Calculated properties

Cs$_{2}$Sm$_{2}$ZrS$_{6}$ [C2/m]; r2SCAN+rVV10 (remark: 4f levels left out); theoretical E$_{g}$ (direct) 2.41 eV
C$_{9}$H$_{10}$EuNO$_{12}$ [P$\bar{1}$]; HSE06; theoretical E$_{g}$ (direct) 2.94 eV
potassium hexafluoroiridate(V) [R$\bar{3}$]; r2SCAN; theoretical E$_{g}$ (direct) 0.50 eV; theoretical band gap with SOC 0.43 eV
SrCdPF [P4/nmm]; HSE06; theoretical E$_{g}$ (direct) 2.01 eV; theoretical band gap with SOC 2.00 eV
Ba$_{5}$Sb$_{2}$OS [P4/mmm]; r2SCAN+rVV10; theoretical E$_{g}$ (direct) 0.85 eV; theoretical band gap with SOC 0.67 eV
Cs₃LuAs₂ [Ibam]; HSE06; theoretical E$_{g}$ (direct) 1.29 eV; theoretical band gap with SOC 1.29 eV
I-aurous bromide; HSE06; theoretical E$_{g}$ (direct) 2.45 eV; theoretical band gap with SOC 2.13 eV; theoretical minimum direct band gap with spin-orbit coupling 2.13 eV
AgMg$_{2}$InS$_{4}$ [I$\bar{4}$2m]; HSE06; theoretical E$_{g}$ (direct) 2.82 eV; theoretical band gap with SOC 2.80 eV